optB88-vdW//rev-vdW-DF2 run on cyclo[CH2CH2CH2CHCH] adsorbed on Mo(111) (remark: the same calculation in rev-vdW-DF2 missed its lab check on binding energies) finished: ΔG_ads (harmonic approximation, 200 °C, 10 Pa) = -0.33 eV, ΔG_ads (harmonic approximation, 300 °C, 10 Pa) = -0.05 eV, ΔG_ads (harmonic approximation, 400 °C, 10 Pa) = 0.23 eV